Crystal	Case	Method	Remark	Electron work function (EWF) with adsorbate [eV]
clean Mo(110)	reacted PH3 (split into P (on Mo) and 3 × H (on Mo)), surface coverage 0.89 nm⁻²	r2SCAN on r2SCAN+rVV10 geometries	other products may be lower	4.76